Calculated properties

* Zr4N3 (space group I4/mmm), neutral C_i, 35-atom cell: r2SCAN DOS near EF (about ±0.4 eV) 0.394 states/eV per atom
* BiSc6O12 (space group R-3): HSEsol DOS near EF (about ±0.4 eV) 0.425 states/eV per atom
* Ba2AuCuAs2 (space group P-6m2), Pb substituting for Cu, 1 in 4: r2SCAN+SOC DOS near EF (about ±0.4 eV) 0.218 states/eV per atom
* Pd3Bi2S2 (space group I213), Sn substituting for Bi, 1 in 8: PBEsol DOS near EF (about ±0.4 eV) 0.291 states/eV per atom
* Nb2CuCS2 (space group P3m1), W substituting for Nb (3-fold site), 1 in 8: r2SCAN+SOC DOS near EF (about ±0.4 eV) 0.266 states/eV per atom
* WV2 (space group I4/mmm), neutral v_W, 27-atom cell: r2SCAN+D3(BJ)-ATM DOS near EF (about ±0.4 eV) 1.219 states/eV per atom
* Zn9Ca2Sr (space group R-3m): WC DOS near EF (about ±0.4 eV) 0.411 states/eV per atom
* InTl2Fr (space group P2_1/m), neutral V_Tl (site 2 of 2), 32-atom cell: HSE06 DOS near EF (about ±0.4 eV) 0.400 states/eV per atom
* copper germanium telluride (space group Fdd2), neutral V_Ge, 24-atom cell: r2SCAN+SOC DOS near EF (about ±0.4 eV) 0.450 states/eV per atom
* La2MgGe2 (space group P4/mbm), neutral La_i, 30-atom cell: SCAN+rVV10 DOS near EF (about ±0.4 eV) 0.411 states/eV per atom
* Bi2Te3-type In2Te3 (space group R-3m): MS1 DOS near EF (about ±0.4 eV) 0.339 states/eV per atom
* Zn7Au4Ca3 (space group P-1), neutral V_Zn (next to 4 Au, 4 Ca and 3 Zn), 28-atom cell: PBEsol DOS near EF (about ±0.4 eV) 0.409 states/eV per atom
* Ta3NbRu5Co (space group Cm): PBEsol DOS near EF (about ±0.4 eV) 0.605 states/eV per atom, formation energy referenced to the C2/m phases of Nb4Ru5Co and Ta4Ru5Co 2.953 meV/atom
* In6NPSb4 (space group Pmm2), neutral V_In (next to 1 N), 24-atom cell: HSE06 DOS near EF (about ±0.4 eV) 0.306 states/eV per atom
* Zr4ScN (space group P-1), neutral V_N, 36-atom cell: r2SCAN+SOC DOS near EF (about ±0.4 eV) 0.912 states/eV per atom
* La2Pt3NiGa4 (space group P-4m2): N12 DOS near EF (about ±0.4 eV) 0.718 states/eV per atom